Relaxed structures from a DFT study of Ar on Pt's site at the 1/2⟨110⟩ 60° dislocation in Pt (Fm-3m)

They can include metastable forms and reference structures, such as a clean host or a free molecule. Learned potentials proposed many of the starting structures, and made any amorphous part.

The defect in the dipole's cell (ArPt629), relaxed in PBEsol with the first 423 atoms held:
630
Lattice="42.2779 0 -0.6929 1.1936 27.1104 0.6847 0 0 8.3149" pbc="T T T"
Pt 19.886 1.14 -0.294
Pt 40.86 10.074 -0.264
Pt 42.398 12.442 -0.335
Pt 14.929 1.365 -0.198
Pt 28.166 5.28 -0.194
Pt 23.306 5.441 -0.23
Pt 25.012 7.633 -0.173
Pt 39.349 7.726 -0.17
Pt 36.134 9.88 -0.16
Pt 37.696 12.225 -0.211
Pt 41.211 3.319 -0.053
Pt 33.006 5.25 -0.098
Pt 37.839 5.403 -0.083
Pt 29.799 7.508 -0.136
Pt 34.577 7.553 -0.115
Pt 31.403 9.778 -0.118
Pt 26.667 9.852 -0.117
Pt 39.685 1.034 0.012
Pt 23.578 12.271 -0.046
Pt 20.491 14.74 0.061
Pt 6.497 8.136 0.16
Pt 19.104 19.406 0.208
Pt 3.283 10.302 0.276
Pt 1.832 7.935 0.397
Pt 19.376 26.111 0.375
Pt 3.902 3.552 0.641
Pt 0.425 5.613 0.55
Pt 2.385 1.282 0.67
Pt 5.384 5.79 0.67
Pt 7.409 1.505 0.841
Pt 42.799 23.824 0.782
Pt 17.409 1.259 1.143
Pt 40.049 12.33 1.115
Pt 41.607 14.702 1.062
Pt 12.444 1.446 1.191
Pt 19.124 3.394 1.151
Pt 9.064 3.68 1.159
Pt 30.59 5.237 1.244
Pt 25.738 5.352 1.16
Pt 20.866 5.542 1.173
Pt 15.929 5.752 1.247
Pt 27.405 7.556 1.227
Pt 22.625 7.728 1.214
Pt 41.734 7.829 1.162
Pt 38.498 9.97 1.181
Pt 14.135 3.605 1.255
Pt 35.419 5.313 1.308
Pt 40.266 5.507 1.277
Pt 10.762 5.854 1.346
Pt 32.19 7.507 1.269
Pt 36.963 7.631 1.253
Pt 17.899 7.949 1.26
Pt 13.284 8.148 1.343
Pt 29.034 9.793 1.27
Pt 33.769 9.811 1.255
Pt 24.306 9.941 1.27
Pt 19.616 10.17 1.302
Pt 42.171 1.156 1.377
Pt 38.747 3.204 1.353
Pt 8.763 8.133 1.436
Pt 14.958 10.408 1.369
Pt 21.236 12.392 1.36
Pt 16.558 12.638 1.411
Pt 2.049 26.11 1.411
Pt 7.009 26.345 1.436
Pt 10.299 10.499 1.458
Pt 11.866 12.784 1.473
Pt 18.149 14.861 1.467
Pt 13.451 15.044 1.499
Pt 8.742 15.061 1.545
Pt 19.773 17.083 1.526
Pt 15.062 17.283 1.539
Pt 10.327 17.362 1.539
Pt 7.154 19.589 1.536
Pt 3.893 21.74 1.505
Pt 8.726 21.892 1.52
Pt 5.439 24.047 1.453
Pt 5.625 10.413 1.583
Pt 7.17 12.741 1.56
Pt 4.032 14.919 1.631
Pt 5.595 17.263 1.58
Pt 2.381 19.417 1.591
Pt 16.719 19.502 1.596
Pt 11.931 19.631 1.558
Pt 13.566 21.857 1.617
Pt 10.327 24.161 1.561
Pt 4.186 8.041 1.68
Pt 0.937 10.184 1.742
Pt 2.468 12.557 1.679
Pt 0.869 17.07 1.684
Pt 18.426 21.693 1.653
Pt 20.14 23.853 1.695
Pt 15.229 24.049 1.711
Pt 11.971 26.372 1.709
Pt 16.908 26.219 1.792
Pt 2.878 5.714 1.933
Pt 1.406 3.435 2.005
Pt 4.893 1.414 2.082
Pt 41.839 25.987 2.124
Pt 6.46 3.672 2.175
Pt 42.273 19.314 2.337
Pt 42.398 12.442 2.437
Pt 19.886 1.14 2.478
Pt 9.943 1.492 2.474
Pt 21.594 3.28 2.498
Pt 23.306 5.441 2.541
Pt 40.859 10.074 2.507
Pt 14.929 1.365 2.573
Pt 16.637 3.508 2.587
Pt 28.166 5.28 2.577
Pt 18.411 5.65 2.59
Pt 8.079 5.824 2.644
Pt 29.799 7.508 2.636
Pt 25.012 7.633 2.599
Pt 39.349 7.726 2.602
Pt 20.252 7.835 2.617
Pt 36.134 9.88 2.612
Pt 37.696 12.225 2.561
Pt 41.211 3.319 2.719
Pt 11.615 3.668 2.662
Pt 33.006 5.25 2.674
Pt 37.839 5.403 2.688
Pt 13.394 5.828 2.683
Pt 34.577 7.553 2.657
Pt 15.576 8.061 2.684
Pt 31.403 9.778 2.654
Pt 26.667 9.852 2.654
Pt 21.955 10.049 2.667
Pt 17.285 10.295 2.717
Pt 23.578 12.271 2.726
Pt 39.685 1.034 2.783
Pt 11.017 8.177 2.773
Pt 12.629 10.482 2.798
Pt 18.898 12.518 2.77
Pt 14.214 12.732 2.826
Pt 20.491 14.74 2.833
Pt 2.986 23.939 2.84
Pt 4.534 26.236 2.789
Pt 6.497 8.136 2.932
Pt 7.97 10.47 2.898
Pt 9.519 12.784 2.899
Pt 15.803 14.967 2.87
Pt 11.096 15.078 2.904
Pt 17.423 17.193 2.923
Pt 7.96 17.331 2.938
Pt 12.695 17.344 2.923
Pt 4.767 19.512 2.939
Pt 9.541 19.634 2.925
Pt 1.466 21.637 2.916
Pt 6.312 21.83 2.886
Pt 11.142 21.902 2.95
Pt 7.883 24.131 2.87
Pt 9.486 26.403 2.935
Pt 3.283 10.302 3.048
Pt 4.817 12.664 3.001
Pt 6.387 15.004 2.968
Pt 3.231 17.173 3.01
Pt 19.104 19.406 2.98
Pt 14.325 19.58 2.967
Pt 15.994 21.783 3.035
Pt 12.779 24.121 3.044
Pt 1.679 14.814 3.077
Pt 17.681 23.958 3.103
Pt 19.376 26.111 3.147
Pt 1.832 7.935 3.169
Pt 14.443 26.308 3.173
Pt 0.425 5.613 3.322
Pt 2.385 1.282 3.441
Pt 3.902 3.552 3.412
Pt 5.385 5.79 3.442
Pt 7.409 1.505 3.613
Pt 42.799 23.824 3.553
Pt 41.607 14.702 3.833
Pt 17.409 1.259 3.915
Pt 19.124 3.394 3.923
Pt 9.064 3.68 3.931
Pt 25.738 5.352 3.931
Pt 20.866 5.543 3.944
Pt 41.734 7.829 3.933
Pt 40.049 12.33 3.886
Pt 12.444 1.446 3.963
Pt 14.135 3.605 4.027
Pt 30.59 5.237 4.016
Pt 40.266 5.507 4.048
Pt 15.929 5.752 4.018
Pt 32.19 7.507 4.04
Pt 27.405 7.556 3.998
Pt 36.963 7.631 4.025
Pt 22.625 7.728 3.986
Pt 17.9 7.949 4.032
Pt 29.034 9.793 4.042
Pt 33.769 9.811 4.026
Pt 24.306 9.941 4.042
Pt 38.498 9.97 3.953
Pt 42.171 1.156 4.149
Pt 38.747 3.204 4.125
Pt 35.419 5.313 4.079
Pt 10.763 5.854 4.118
Pt 13.284 8.148 4.114
Pt 19.616 10.17 4.074
Pt 14.958 10.408 4.14
Pt 21.236 12.392 4.132
Pt 8.763 8.133 4.208
Pt 10.299 10.499 4.23
Pt 16.558 12.638 4.183
Pt 11.866 12.784 4.245
Pt 18.149 14.861 4.239
Pt 5.439 24.047 4.225
Pt 2.049 26.11 4.182
Pt 7.009 26.345 4.208
Pt 7.17 12.741 4.331
Pt 13.451 15.044 4.271
Pt 8.742 15.061 4.316
Pt 19.773 17.083 4.298
Pt 15.062 17.283 4.311
Pt 10.327 17.362 4.311
Pt 7.153 19.589 4.308
Pt 11.931 19.631 4.33
Pt 3.893 21.74 4.277
Pt 8.726 21.892 4.292
Pt 10.327 24.161 4.332
Pt 5.625 10.413 4.355
Pt 2.468 12.557 4.45
Pt 4.032 14.919 4.403
Pt 5.595 17.263 4.352
Pt 2.381 19.417 4.362
Pt 16.719 19.502 4.367
Pt 18.426 21.693 4.425
Pt 13.566 21.857 4.389
Pt 4.186 8.041 4.452
Pt 0.937 10.184 4.514
Pt 0.869 17.07 4.456
Pt 20.14 23.853 4.467
Pt 15.229 24.049 4.482
Pt 11.971 26.372 4.48
Pt 16.908 26.219 4.564
Pt 2.878 5.714 4.705
Pt 1.406 3.435 4.777
Pt 4.894 1.414 4.854
Pt 6.46 3.672 4.947
Pt 41.839 25.987 4.895
Pt 42.273 19.314 5.109
Pt 19.886 1.14 5.25
Pt 9.943 1.492 5.246
Pt 42.398 12.442 5.208
Pt 14.929 1.365 5.345
Pt 21.594 3.28 5.27
Pt 28.166 5.28 5.349
Pt 23.306 5.441 5.313
Pt 40.859 10.074 5.279
Pt 37.696 12.225 5.332
Pt 16.638 3.508 5.359
Pt 11.615 3.668 5.433
Pt 33.006 5.25 5.445
Pt 18.412 5.65 5.362
Pt 8.079 5.824 5.416
Pt 29.799 7.508 5.408
Pt 25.012 7.633 5.37
Pt 34.577 7.553 5.428
Pt 39.349 7.726 5.373
Pt 20.252 7.835 5.389
Pt 31.403 9.778 5.425
Pt 26.667 9.852 5.426
Pt 36.134 9.88 5.384
Pt 21.955 10.049 5.439
Pt 41.211 3.319 5.491
Pt 37.839 5.403 5.46
Pt 13.394 5.828 5.455
Pt 15.576 8.061 5.456
Pt 11.017 8.177 5.545
Pt 17.285 10.295 5.489
Pt 23.578 12.271 5.498
Pt 18.898 12.518 5.542
Pt 39.685 1.034 5.555
Pt 12.629 10.482 5.569
Pt 14.214 12.732 5.597
Pt 20.491 14.74 5.604
Pt 15.803 14.967 5.641
Pt 2.986 23.939 5.612
Pt 7.883 24.131 5.642
Pt 4.534 26.236 5.56
Pt 6.497 8.136 5.703
Pt 7.97 10.47 5.67
Pt 9.519 12.784 5.67
Pt 6.387 15.004 5.739
Pt 11.096 15.078 5.675
Pt 17.423 17.193 5.695
Pt 7.96 17.331 5.71
Pt 12.695 17.344 5.695
Pt 4.767 19.512 5.711
Pt 9.541 19.634 5.697
Pt 14.325 19.58 5.739
Pt 1.465 21.637 5.688
Pt 6.312 21.83 5.658
Pt 11.142 21.902 5.722
Pt 9.486 26.403 5.706
Pt 3.283 10.302 5.819
Pt 4.817 12.664 5.772
Pt 1.679 14.814 5.848
Pt 3.231 17.173 5.782
Pt 19.104 19.406 5.751
Pt 15.994 21.783 5.807
Pt 12.779 24.121 5.815
Pt 1.832 7.935 5.94
Pt 17.68 23.958 5.875
Pt 19.376 26.111 5.919
Pt 14.443 26.308 5.944
Pt 0.425 5.613 6.093
Pt 2.385 1.282 6.213
Pt 3.902 3.552 6.184
Pt 5.385 5.79 6.213
Pt 42.799 23.824 6.325
Pt 7.409 1.505 6.384
Pt 41.607 14.702 6.605
Pt 17.409 1.259 6.687
Pt 12.444 1.446 6.735
Pt 19.124 3.394 6.695
Pt 9.064 3.68 6.702
Pt 25.738 5.352 6.703
Pt 20.866 5.543 6.716
Pt 41.734 7.829 6.705
Pt 38.498 9.97 6.725
Pt 40.049 12.33 6.658
Pt 14.135 3.605 6.798
Pt 30.59 5.237 6.788
Pt 40.266 5.507 6.82
Pt 15.929 5.752 6.79
Pt 32.19 7.507 6.812
Pt 27.405 7.556 6.77
Pt 36.963 7.631 6.797
Pt 22.625 7.728 6.758
Pt 17.9 7.949 6.803
Pt 29.034 9.793 6.814
Pt 33.769 9.811 6.798
Pt 24.306 9.941 6.814
Pt 19.616 10.17 6.846
Pt 42.171 1.156 6.921
Pt 38.747 3.204 6.897
Pt 35.419 5.313 6.851
Pt 10.762 5.854 6.889
Pt 13.284 8.148 6.886
Pt 14.958 10.408 6.912
Pt 21.236 12.392 6.904
Pt 8.763 8.133 6.98
Pt 10.299 10.499 7.002
Pt 16.558 12.638 6.954
Pt 11.866 12.784 7.017
Pt 18.149 14.861 7.011
Pt 13.451 15.044 7.042
Pt 3.893 21.74 7.048
Pt 5.439 24.047 6.996
Pt 2.049 26.11 6.954
Pt 7.009 26.345 6.979
Pt 5.625 10.413 7.126
Pt 7.17 12.741 7.103
Pt 8.742 15.061 7.088
Pt 19.773 17.083 7.07
Pt 5.595 17.263 7.123
Pt 15.062 17.283 7.083
Pt 10.327 17.362 7.083
Pt 2.381 19.417 7.134
Pt 16.719 19.502 7.139
Pt 7.153 19.589 7.08
Pt 11.931 19.631 7.101
Pt 8.726 21.892 7.063
Pt 10.327 24.161 7.104
Pt 4.186 8.041 7.224
Pt 2.468 12.557 7.222
Pt 4.032 14.919 7.174
Pt 0.869 17.07 7.227
Pt 18.426 21.693 7.196
Pt 13.566 21.857 7.16
Pt 20.14 23.853 7.239
Pt 0.937 10.184 7.286
Pt 15.229 24.049 7.254
Pt 16.908 26.219 7.336
Pt 11.971 26.372 7.252
Pt 1.406 3.435 7.549
Pt 2.878 5.714 7.477
Pt 4.893 1.414 7.625
Pt 6.46 3.672 7.718
Pt 41.839 25.987 7.667
Pt 42.273 19.314 7.88
Pt 9.943 1.492 8.018
Pt 21.594 3.28 8.042
Pt 16.637 3.508 8.131
Pt 18.411 5.65 8.134
Pt 11.615 3.668 8.205
Pt 8.079 5.824 8.187
Pt 13.393 5.828 8.227
Pt 20.252 7.835 8.16
Pt 15.576 8.061 8.227
Pt 21.955 10.049 8.211
Pt 11.017 8.177 8.317
Pt 17.285 10.295 8.261
Pt 12.629 10.482 8.341
Pt 18.898 12.518 8.314
Pt 4.533 26.236 8.332
Pt 7.97 10.47 8.442
Pt 14.214 12.732 8.369
Pt 9.519 12.784 8.442
Pt 15.803 14.967 8.413
Pt 11.096 15.078 8.447
Pt 6.312 21.83 8.429
Pt 2.986 23.939 8.384
Pt 7.883 24.131 8.414
Pt 4.817 12.664 8.544
Pt 6.387 15.004 8.511
Pt 17.423 17.193 8.467
Pt 7.96 17.331 8.482
Pt 12.695 17.344 8.467
Pt 4.767 19.512 8.483
Pt 9.541 19.634 8.468
Pt 14.325 19.58 8.511
Pt 1.465 21.637 8.46
Pt 11.142 21.902 8.493
Pt 9.485 26.403 8.478
Pt 1.679 14.814 8.62
Pt 3.231 17.173 8.554
Pt 15.994 21.783 8.578
Pt 17.68 23.958 8.647
Pt 12.779 24.121 8.587
Pt 14.443 26.308 8.716
Pt 24.821 0.938 -0.358
Pt 29.783 0.747 -0.258
Pt 26.508 3.097 -0.278
Pt 39.261 14.583 -0.26
Pt 31.411 2.972 -0.136
Pt 28.274 12.092 -0.077
Pt 32.99 12.069 -0.122
Pt 29.865 14.34 -0.051
Pt 34.565 14.395 -0.139
Pt 34.733 0.814 -0.023
Pt 36.289 3.099 -0.034
Pt 25.171 14.499 0.011
Pt 31.448 16.601 -0.04
Pt 32.996 18.972 -0.042
Pt 26.773 16.738 0.054
Pt 22.116 16.957 0.118
Pt 28.475 19.009 0.081
Ar 31.131 21.325 0.121
Pt 23.83 19.177 0.16
Pt 25.747 21.396 0.181
Pt 20.855 21.588 0.248
Pt 27.569 23.566 0.197
Pt 32.865 23.495 0.302
Pt 22.599 23.748 0.273
Pt 29.289 25.721 0.269
Pt 24.316 25.896 0.289
Pt 34.402 25.677 0.585
Pt 36.43 21.356 0.741
Pt 39.365 25.879 0.745
Pt 37.876 23.615 0.767
Pt 41.315 21.531 0.869
Pt 27.295 0.852 1.039
Pt 39.91 19.203 1.018
Pt 22.353 1.032 1.05
Pt 24.052 3.185 1.095
Pt 38.45 16.838 1.14
Pt 28.968 3.013 1.168
Pt 35.343 12.137 1.226
Pt 36.913 14.479 1.19
Pt 35.253 19.006 1.245
Pt 32.245 0.724 1.264
Pt 33.845 3.012 1.322
Pt 30.631 12.053 1.29
Pt 25.924 12.17 1.325
Pt 32.218 14.333 1.294
Pt 33.769 16.666 1.297
Pt 37.2 0.917 1.403
Pt 27.514 14.407 1.367
Pt 22.831 14.612 1.423
Pt 29.101 16.642 1.393
Pt 30.726 18.874 1.425
Pt 24.45 16.839 1.475
Pt 26.161 19.082 1.508
Pt 28.189 21.327 1.526
Pt 21.472 19.289 1.573
Pt 33.845 21.325 1.637
Pt 23.282 21.48 1.598
Pt 30.016 23.514 1.612
Pt 25.064 23.647 1.614
Pt 26.79 25.804 1.642
Pt 31.798 25.597 1.742
Pt 21.842 26 1.717
Pt 35.329 23.495 2.03
Pt 36.851 25.745 2.108
Pt 40.333 23.715 2.182
Pt 38.869 21.432 2.251
Pt 24.817 0.937 2.412
Pt 40.796 16.955 2.446
Pt 29.774 0.745 2.513
Pt 26.511 3.091 2.496
Pt 39.262 14.584 2.511
Pt 37.558 19.104 2.499
Pt 31.408 2.969 2.638
Pt 34.565 14.401 2.633
Pt 36.111 16.736 2.605
Pt 36.285 3.094 2.74
Pt 28.274 12.091 2.695
Pt 32.989 12.074 2.651
Pt 29.862 14.336 2.72
Pt 31.451 16.599 2.736
Pt 32.968 19.054 2.728
Pt 34.697 0.785 2.751
Pt 25.172 14.501 2.782
Pt 26.78 16.741 2.824
Pt 28.465 19.004 2.848
Pt 22.116 16.956 2.889
Pt 23.82 19.172 2.93
Pt 30.594 21.235 2.934
Pt 25.68 21.38 2.955
Pt 20.847 21.585 3.019
Pt 32.537 23.32 3.023
Pt 27.514 23.56 2.971
Pt 22.589 23.744 3.042
Pt 29.253 25.734 3.052
Pt 24.306 25.893 3.058
Pt 34.26 25.587 3.351
Pt 36.359 21.355 3.522
Pt 37.827 23.597 3.541
Pt 39.335 25.868 3.517
Pt 41.309 21.532 3.638
Pt 27.289 0.844 3.817
Pt 22.352 1.031 3.823
Pt 39.91 19.201 3.785
Pt 28.966 3.012 3.94
Pt 24.05 3.185 3.866
Pt 38.452 16.838 3.909
Pt 32.225 0.702 4.034
Pt 35.344 12.14 3.997
Pt 36.914 14.481 3.96
Pt 35.23 19.018 4.023
Pt 33.837 3.002 4.091
Pt 30.63 12.051 4.062
Pt 25.924 12.171 4.096
Pt 32.218 14.34 4.064
Pt 27.514 14.408 4.139
Pt 33.771 16.685 4.057
Pt 37.176 0.904 4.169
Pt 22.832 14.612 4.194
Pt 29.106 16.647 4.167
Pt 24.451 16.838 4.246
Pt 30.746 18.899 4.187
Pt 26.154 19.072 4.281
Pt 21.468 19.285 4.346
Pt 28.099 21.307 4.305
Pt 33.62 21.298 4.379
Pt 23.253 21.474 4.375
Pt 30.001 23.472 4.357
Pt 25.038 23.642 4.388
Pt 26.764 25.8 4.415
Pt 31.751 25.581 4.52
Pt 21.84 25.999 4.489
Pt 35.209 23.44 4.79
Pt 40.328 23.718 4.947
Pt 36.784 25.711 4.868
Pt 38.88 21.43 5.01
Pt 24.817 0.936 5.186
Pt 40.795 16.955 5.218
Pt 29.768 0.743 5.291
Pt 26.509 3.093 5.263
Pt 39.262 14.584 5.283
Pt 37.564 19.092 5.256
Pt 31.406 2.967 5.408
Pt 32.989 12.074 5.418
Pt 34.564 14.399 5.402
Pt 36.111 16.731 5.373
Pt 34.697 0.785 5.518
Pt 36.284 3.094 5.507
Pt 28.274 12.092 5.467
Pt 29.862 14.336 5.491
Pt 31.451 16.59 5.494
Pt 32.971 19.014 5.544
Pt 25.172 14.501 5.554
Pt 26.78 16.739 5.597
Pt 28.463 19.001 5.633
Pt 30.61 21.205 5.619
Pt 22.116 16.956 5.662
Pt 23.821 19.172 5.705
Pt 25.677 21.378 5.722
Pt 27.504 23.556 5.737
Pt 20.847 21.586 5.794
Pt 32.538 23.316 5.85
Pt 22.59 23.745 5.818
Pt 29.244 25.728 5.805
Pt 24.307 25.893 5.834
Pt 34.269 25.586 6.123
Pt 36.457 21.349 6.274
Pt 37.865 23.614 6.297
Pt 39.351 25.878 6.279
Pt 41.314 21.532 6.409
Pt 27.292 0.85 6.591
Pt 22.354 1.033 6.595
Pt 24.052 3.186 6.638
Pt 39.91 19.201 6.557
Pt 28.966 3.013 6.711
Pt 36.913 14.478 6.732
Pt 38.45 16.835 6.682
Pt 32.238 0.712 6.801
Pt 30.631 12.052 6.834
Pt 35.343 12.137 6.768
Pt 32.217 14.33 6.839
Pt 33.771 16.655 6.826
Pt 35.265 18.999 6.779
Pt 37.207 0.925 6.938
Pt 33.842 3.009 6.86
Pt 25.924 12.17 6.867
Pt 27.514 14.407 6.911
Pt 29.1 16.639 6.943
Pt 30.729 18.862 6.945
Pt 22.831 14.612 6.965
Pt 24.45 16.838 7.018
Pt 26.162 19.082 7.056
Pt 21.473 19.29 7.119
Pt 28.186 21.324 7.078
Pt 33.882 21.318 7.144
Pt 29.997 23.495 7.105
Pt 23.284 21.481 7.153
Pt 25.063 23.647 7.164
Pt 26.786 25.803 7.191
Pt 31.779 25.573 7.288
Pt 21.843 26 7.261
Pt 35.387 23.504 7.542
Pt 36.882 25.762 7.632
Pt 40.342 23.718 7.721
Pt 38.891 21.43 7.793
Pt 40.795 16.955 7.989
Pt 37.569 19.092 8.038
Pt 36.11 16.729 8.149
